Computed values

| crystal | system | functional | remark | intrinsic domain-wall motion barrier (no defect) for the same wall area [eV] |
|---|---|---|---|---|
| Nb in place of Li at the 180° domain wall on (11-20) in R3c LiTaO3 | the Y wall, charge +4, defect at (0.25, 0.25, 0.25) of the non-polar parent's rhombohedral cell, one defect per 81 Å² of wall | r2SCAN+rVV10 | not checked against measurements | 0.130 |
| N substituting for O at the 180° domain wall on (010) in ferroelectric orthorhombic (Pca2_1) Hf$_{0.5}$Zr$_{0.5}$O$_2$ | with the tetragonal pattern reversed and the polar layers in register, which is locally Pbca, cations ordered in planes that alternate along c, at +1% biaxial strain across the polar axis, charge -1, defect at (0.25, 0.25, 0.25) of the non-polar parent's cell, 4-fold O site, one defect per 53 Å² of wall, wall moving with oxygen crossing the cation plane | LDA on r2SCAN+rVV10 geometries | not checked against measurements | 0.783 |
| Li in place of Al at the 180° domain wall on (11-20) in wurtzite AlN | the armchair inversion boundary, charge -2, one defect per 107 Å² of wall, wall moving held flat | HSE06 on r2SCAN+rVV10 geometries | not checked against measurements | 2.017 |
| wz-GaN with V_Ga at the 180° DW on (21-30) | IDB*-type boundary kinked every 2½ cells, advancing by displacement of its kinks, defect in the -3 charge state, 87 Å² of wall per defect | LDA on r2SCAN+rVV10 geometries | not checked against measurements | 1.146 |
| t-BaTiO$_3$ with V_O at the 180° DW on (100) | epitaxially strained to SrTiO$_3$ (a and b fixed), charge state q = +2, defect at fractional coordinates (0, 0.5, 0.5) of the non-polar parent cell, one defect per 65 Å² of wall, planar wall motion | HSE06 on r2SCAN+rVV10 geometries | not checked against measurements; may not be converged with the cell's length | 0.413 |
| a proton bound to O at the 180° domain wall on (100) in tetragonal BaTiO3 | with a and b clamped to SrTiO3, charge +1, defect at (0, 0.5, 0.5) of the non-polar parent's cell, one defect per 65 Å² of wall, wall moving held flat | HSE06 on r2SCAN+rVV10 geometries | not checked against measurements; may not be converged with the cell's length | 0.413 |
| wz-AlN with V_N at the 180° DW on (21-30) | -2% biaxial basal-plane strain, IDB* whose step shifts kinks spaced 2½ cells apart, defect in charge state +1, 81 Å² of boundary per defect | HSE06 on r2SCAN+rVV10 geometries | not checked against measurements | 1.235 |
| F-for-O substitution at the (100) 180° domain wall of tetragonal PbTiO$_3$ | epitaxially strained to SrTiO$_3$ (a and b fixed), charge state q = +1, defect at fractional coordinates (0, 0.5, 0.5) of the non-polar parent cell, one defect per 65 Å² of wall, planar wall motion | HSE06 on r2SCAN+rVV10 geometries | not checked against measurements; may not be converged with the cell's length | 0.402 |
| wurtzite GaN with Hf replacing Ga at the 180° domain wall on (21-30) | IDB*-type boundary kinked every 2½ cells, advancing by displacement of its kinks, defect in the +1 charge state, 87 Å² of wall per defect | HSE06 on r2SCAN+rVV10 geometries | not checked against measurements | 1.137 |
| polar orthorhombic Pca2₁ ZrO$_2$ with Y on an Zr site paired with a vacant O site at the 180° domain wall on (010) | for a complex in the +1 charge state at (0, 0, 0) and (-0.25, -0.25, -0.25) of the nonpolar parent cell, one per 54 Å² of wall, 3-fold oxygen site, tetragonal distortion inverted, polar layers in registry, Pbca-like wall advancing as O moves through the cation plane | r2SCAN+rVV10 | not checked against measurements | 0.656 |
| Al substituting for Hf at the 180° domain wall on (010) in ferroelectric orthorhombic (Pca2_1) HfO$_2$ | locally Pbca wall with tetragonal-mode reversal but no polar-layer shift, moving with O going through the metal plane, one q = -1 defect per 53 Å² of wall, located at (0, 0, 0) in the non-polar parent cell | PBEsol on r2SCAN+rVV10 geometries | not checked against measurements | 0.806 |
| La in place of Hf paired with a vacancy of O at the 180° domain wall on (100) in polar orthorhombic (Pca21) HfO2 | with the tetragonal pattern reversed and the polar layers in register, charge +1, defect at (0, 0, 0) and (0.25, -0.25, 0.25) of the non-polar parent's cell, 3-fold O site, one defect per 51 Å² of wall, wall moving with oxygen crossing the cation plane | HSE06 on r2SCAN+rVV10 geometries | not checked against measurements | 0.097 |